DFT results

## Ba$_3$Ag$_2$Si$_2$Te$_8$ (space group I-42d)
r2SCAN+rVV10 results
B$_0$: 32 GPa

## BAsO$_3$ (space group R3)
r2SCAN+rVV10 results
shear modulus of elasticity: 20 GPa
Young's modulus: 51 GPa

## B₂Be₂ScY (space group P-3m1, trigonal)
r²SCAN results
mean atomic volume: 13 Å³/atom

## PdSeS (space group Pca2$_1$)
r2SCAN+rVV10 results
mean atomic volume: 21 Å³/atom

## Mg$_3$Cd$_5$SbN (space group P3m1)
r²SCAN results
mean atomic volume: 19 Å³/atom

## Au$_2$Be (107) surface (space group I4/mmm)
r²SCAN results
surface energy γ: 1.0 J m⁻²

## MgHg$_2$ (211) surface (space group I4/mmm)
GGA-PBEsol results
workfunction: 4.1 eV

## TlNbO2Br2 (space group Amm2)
HSE results
theoretical bandgap: 3.0 eV

## HgGe2(BO3)2 (space group P21/c)
HSE results
theoretical min. direct gap: 4.34 eV
volumetric mass density: 3.41 g/cm^3

## Ca$_3$LaV$_4$O$_{12}$ (space group Im-3)
r²SCAN results
volumetric mass density: 4.95 g/cm^3
energy above the convex hull of competing phases: 10 meV/atom
atomisation energy per atom: 6.24 eV per atom
N(E$_F$): 0.28 per eV per atom

## CaCrTi(PO$_4$)$_3$ (11-20) surface (space group R3c)
r2SCAN+U results
surface energy γ: 1.2 J m⁻²

## Dy$_4$ScS$_7$ (space group C2/m)
r2SCAN+rVV10 results
transport spin polarization (negative if minority spins dominate): 0.00 %
square root of the Fermi-surface average of v_F²: 5.89 10⁵ m/s
ω$_p$,min over all directions: 0.95 eV
resistivity–MFP product: 61.4 10⁻¹⁶ Ω m²
product of bulk resistivity and mean free path along the most favourable axis: 27.3 10⁻¹⁶ Ω m²
resistivity–mean free path product along the least favorable axis: 284.8 10⁻¹⁶ Ω m²

## BaC3F (space group P-3m1)
r2SCAN, from the optical spectrum results
plasma frequency of the Drude term: 3.93 eV

## MnTi2O5 (space group P-1)
r2SCAN+U results
mean atomic volume: 11 Å³/atom

## Li$_2$EuHfF$_8$ (112) surface (space group I-4)
r²SCAN results
surface energy γ: 0.5 J m⁻²

## Pb$_6$Lu$_2$O$_9$ (space group Cccm)
r²SCAN results
shear modulus of elasticity: 16 GPa
Young's modulus: 41 GPa

## Lu$_2$Zr$_3$O$_9$ (space group P-1)
r²SCAN results
mean atomic volume: 12 Å³/atom

## Zn$_3$BeS$_4$ (space group P-43m), temperature: 300, mass of: Be, mass: 65.4
Boltzmann equation in r2SCAN, with Be's mass set to 65.4 results
r2SCAN Boltzmann-transport lattice thermal conductivity κ$_{lat}$ at 300 K, averaged over x, y and z, with the mass of one element artificially changed: 25.09 W m-1 K-1
lattice thermal conductivity along the most conductive direction at 300 K (BTE, r2SCAN, atomic mass of one element changed): 25.09 W m-1 K-1
lattice thermal conductivity along the least conductive direction at 300 K (BTE, r2SCAN, one element's atomic mass modified): 25.09 W m-1 K-1
κ$_{lat}$ anisotropy ratio (max/min) at 300 K from the r2SCAN phonon BTE with mass substitution on a single element: 1.00
orientationally averaged lattice thermal conductivity κ$_l$ at 300 K with monoisotopic elements and mass substitution on one species (Peierls–Boltzmann equation, r2SCAN): 26.28 W m-1 K-1
mean relative phonon linewidth at 300 K (BTE, r2SCAN, one element's mass changed): 1.48 %

## WH$_2$ (space group P6$_3$mc)
r²SCAN results
magnetic moment per atom: 0.0 μB per atom

## HfZrN$_2$ (space group R-3m)
GGA-PBEsol results
minimum eigenvalue of the electron-phonon resistivity tensor ρ$_e$-ph at 300 K: 12.06 μΩ cm
ratio of the resistivity along the least conductive direction to that along the most conductive: 1.18
resistivity due to phonon scattering at 77 K, calculated with Ziman's formula: 1.29 μΩ cm
temperature coefficient of the phonon-limited resistivity at 300 K: 0.427 % per K
Drude transport lifetime τ$_{tr}$ at T = 300 K: 5.7 fs
DFT-PBEsol intraband plasma frequency: 8.23 eV

## WSe$_2$ (space group P-6m2), carriers: electrons
PBEsol, with HSE06's band energies results
electron mobility along the highest-mobility axis (full matrix elements): 1600 cm2/V·s
μ$_n$ (basal plane): 1300 cm2/V·s
c-axis electron mobility (tetragonal, trigonal or hexagonal): 1600 cm2/V·s
weighted electron mobility μ(m*$_{DOS}$/m$_e$)^(3/2): 1200 cm2/V·s
momentum relaxation time τ$_m$ of electrons: 330 fs
magnitude of the Seebeck coefficient at an electron concentration of 10¹⁸ cm⁻³ in that model: 420 μV K⁻¹

## Ti2GeO6 (space group I41/amd), (101) surface
r2SCAN+rVV10 results
surface energy γ: 1.1 J m⁻²

## CsNaSn$_2$Sb$_2$ (space group R-3m)
strained cells' levels (r2SCAN, without spin-orbit coupling) results
electron deformation potential: 1.5 eV

## NaGaSb$_4$ (space group Pnma)
r2SCAN+rVV10 results
magnetic moment per atom: 0.0 μB per atom